First-principles data

Task: estimate the r2SCAN meta-GGA result for Cu<sub>7</sub>Mn<sub>4</sub>O<sub>10</sub>S<sub>6</sub>Sr<sub>6</sub> (Cmm2, #35).
Answer: maximum atomic magnetic moment μ<sub>max</sub> 3.05 μ_B, saturation magnetization 0.00 T, absolute value of the spin polarization at E<sub>F</sub> 0.00 % and energy advantage of parallel spin alignment over the best alternative arrangement -15 meV per magnetic atom